Computed values

Q: What does ωB97M-V with measured sublimation enthalpies give for the reaction Ru(MeCp)2(g) + 32/3 H2(g) → Ru(s) + 19/6 C2H4(g) + 17/3 CH4(g) (remark: this method missed its lab check)?
A: The ΔHr at 298 K is -4.85 eV.

Q: What does ωB97M(2) with measured sublimation enthalpies give for the reaction RhCp(CO)2(g) + 5/2 N2H4(g) → Rh(s) + 5 HCN(g) + 2 CO(g) + 5 H2(g) (remark: the same calculation in ωB97M-V missed its lab check)?
A: The ΔHr at 298 K is 4.16 eV.

Task: estimate the ωB97M(2) with measured sublimation enthalpies result for the reaction Ir(MeCp)(cod)(g) + 28 H2O(g) → Ir(s) + 14 CO2(g) + 75/2 H2(g) (cod: 1,5-cyclooctadiene) (remark: the same calculation in ωB97M-V missed its lab check).
Answer: ΔHr at 298 K 11.87 eV

Task: estimate the ωB97M(2) with measured sublimation enthalpies and rev-vdW-DF2's formation energy of the solid result for the reaction Ni(acac)2(g) + 2 SiH3N(CH3)2(g) → NiSi2(s) + 2 CH3NCH2(g) + 3 C2H2(g) + 4 CO(g) + 8 H2(g) (acac: acetylacetonate) (remark: the same calculation in ωB97M-V missed its lab check).
Answer: ΔHr at 298 K 12.33 eV

Q: What does CCSD(T) with measured sublimation enthalpies give for the reaction MoCp(CO)2(NO)(g) + 17/18 O3(g) → Mo(s) + 5/6 CpH(g) + 2 CO2(g) + 5/6 CO(g) + NO(g)?
A: The ΔHr at 298 K is -6.22 eV.

Q: What does CCSD(T) with measured sublimation enthalpies and rev-vdW-DF2's formation energy of the solid give for the reaction Ti(N(CH3)2)3Cp(g) + 4 AlH3(N(CH3)3)(g) → Al3Ti(s) + AlCp(g) + 4 N(CH3)3(g) + 3 HN(CH3)2(g) + 9/2 H2(g)?
A: The ΔHr at 298 K is 2.11 eV.

Task: estimate the ωB97M(2) with measured sublimation enthalpies and rev-vdW-DF2's formation energy of the solid result for the reaction Mo(N(CH3)2)4(g) + Si2H6(g) → MoSi2(s) + 4 CH3NCH2(g) + 5 H2(g) (remark: the same calculation in ωB97M-V missed its lab check).
Answer: ΔHr at 298 K 0.33 eV

Task: estimate the ωB97M-V with measured sublimation enthalpies and rev-vdW-DF2's formation energy of the solid result for the reaction Sc(Me-amd)Cp2(g) + 3 Al(CH3)3(g) → Al3Sc(s) + 21/5 CpH(g) + 2 HCN(g) + 47/5 H2(g) (Me-amd: N,N'-dimethylacetamidinate) (remark: this method missed its lab check).
Answer: ΔHr at 298 K 10.68 eV

Task: estimate the ωB97M-V with measured sublimation enthalpies and rev-vdW-DF2's formation energy of the solid result for the reaction RuH2(PF3)4(g) + 18 Al(CH3CH(CH2)CH3)3(g) → RuAl6(s) + 12 Al(CH3CH(CH2)CH3)2F(g) + 8 CH3CH(CH3)CH3(g) + 22 CH3C(CH2)CH3(g) + 2 H2(g) + 4 PH3(g) (remark: this method missed its lab check).
Answer: ΔHr at 298 K -0.78 eV